formula  system  method  total m$_{spin}$ [Bohr magnetons]
O$_{2}$/graphene (one molecule, free-standing sheet, one C6 ring missing, 6 rim C replaced by O)  in its well within the opening  HSE06-D3(BJ) on r²SCAN+rVV10 geometries  2